crystal; symmetry; case; method; remark; result
a-InGaZnO (In:Ga:Zn = 5:1:6); -; "O atom (bonded to 2 In and 1 Zn; 3.28 Å from the defect) at an O vacancy with one H 2.1 Å away (charge -1; as H on metal; the missing O was bonded to 2 In and 2 Zn; the metals nearest to the vacant site are In at 1.4 Å, Zn at 2.2 Å, Zn at 2.6 Å, Zn at 2.7 Å and In at 2.7 Å)"; r²SCAN; "not checked against measurements; a learned potential made the glass; the structure isn't a minimum in HSE06; it may ionize in a larger cell; metals trap two of the electrons, and in HSE06 such forms are almost never as stable as charge +1; without the cell's charged background, about 0.2 eV higher per unit of positive charge; with the core hole its sign may differ"; "O 1s XPS binding energy shift (initial-state approximation) referenced to the mean of all O sites in the defect-free film 0.03 eV; initial-state O 1s core-level binding energy shift relative to the same atom in the defect-free structure 0.07 eV"
β-Ga2O3; C2/m; Ca on Ga's site next to F on O's site, charge 0, on the O site with 3 Ga at 1.84 to 1.94 Å and the Ga site with 6 O at 1.94 to 2.07 Å; r²SCAN; -; "Bader atomic charge at a single O site (distance to defect centre: 2.4 Å) -1.32 e; Bader atomic charge at a single Ga site (distance to defect centre: 2.5 Å) 2.00 e; q_Bader(O) averaged over 2 atoms 2.5 Å from the defect center -1.33 e; Bader atomic charge at a single Ga site (distance to defect centre: 2.6 Å) 1.93 e; Bader atomic charge at a single O site (distance to defect centre: 2.7 Å) -1.32 e; Bader atomic charge at a single O site (distance to defect centre: 2.8 Å) -1.29 e"
4H-carborundum; P63mc; V_C-P_Si complex, carbon and silicon sites both quasi-cubic, net magnetic moments of 1 and 0 μB for charge states +2 and +1 respectively, charge state +1 in a metastable configuration; r²SCAN; such barriers missed their lab check, and real ones can be far lower; "classical e⁻ capture barrier (CCD curve crossing, q_initial = +2) 1.95 eV; Eb (Marcus), electron capture, q = +2 1.37 eV; classical barrier to hole trapping by the defect in charge state +1, from configuration-coordinate curves 0.03 eV; Marcus-theory energy barrier to hole capture, initial charge +1 0.03 eV"
TiF2* + H* → TiF* + HF* reaction on the (131) facet of C54-phase TiSi2 (Si/Ti-terminated, a < b < c); -; -; harmonic transition-state theory on optB88-vdW//rev-vdW-DF2; the same calculation in rev-vdW-DF2 missed its lab check on barriers; "log₁₀(k1/s⁻¹), forward step, per site with θ = 1 for each adsorbed reactant, T = 200 °C -16.3; log₁₀(k1/s⁻¹), forward step, per site with θ = 1 for each adsorbed reactant, T = 300 °C -11.1; log₁₀(k1/s⁻¹), forward step, per site with θ = 1 for each adsorbed reactant, T = 400 °C -7.4; log₁₀(k_−1/s⁻¹), reverse step, per site with θ = 1 for each reacting adsorbate, T = 300 °C 9.8"